Task: estimate the PBE0-D3(BJ)//ωB97X-D3(BJ) result for gaseous TiBr2 (name: titanium dibromide).
Answer: vertical ionization energy 8.28 eV

Q: What does scalar-relativistic Hartree-Fock give for the isolated neutral Cl–Ar diatomic system (collision: head-on, energy: CM frame, electronic state: lowest found) (remark: not checked against measurements)?
A: The r$_{min}$ at 1 eV is 2.360 Å, the r$_{min}$ at 3 eV is 2.014 Å, the r$_{min}$ at 10 eV is 1.632 Å, the r$_{min}$ at 30 eV is 1.272 Å, the r$_{min}$ at 100 eV is 0.975 Å and the r$_{min}$ at 300 eV is 0.704 Å.